According to rev-vdW-DF2, the reaction CH2C(C)O* → CH2* + CCO* on Ru(0001) has a C–C separation in the transition state of the bond undergoing scission of 1.91 Å, a rigid-slab imaginary frequency at the first-order saddle point, given as a positive number of 435 cm⁻¹, a q$_{ads}$(TS), net Bader charge of -0.92 e and a change in forward activation energy on including zero-point energy of -0.12 eV. At the rev-vdW-DF2 level, CC(O)CC(C)O(ads) → CC(C)O(ads) + CCO(ads) on Mo(321) shows a C–C separation in the transition state of the bond undergoing scission of 2.17 Å, a rigid-slab imaginary frequency at the first-order saddle point, given as a positive number of 311 cm⁻¹, a q$_{ads}$(TS), net Bader charge of -3.74 e and a change in forward activation energy on including zero-point energy of -0.11 eV. According to rev-vdW-DF2, the reaction CH3CC* → CH3C* + C* on Rh(111) has a C–C separation in the transition state of the bond undergoing scission of 2.32 Å, a rigid-slab imaginary frequency at the first-order saddle point, given as a positive number of 147 cm⁻¹, a q$_{ads}$(TS), net Bader charge of -0.44 e and a change in forward activation energy on including zero-point energy of -0.04 eV. According to rev-vdW-DF2, the reaction cyclo[C(CHC)CHCHCHCH]* → CHCHCHCHCCHC* on Ir(111) has a C–C separation in the transition state of the bond undergoing scission of 1.96 Å, a rigid-slab imaginary frequency at the first-order saddle point, given as a positive number of 610 cm⁻¹, a q$_{ads}$(TS), net Bader charge of -0.61 e and a change in forward activation energy on including zero-point energy of -0.08 eV.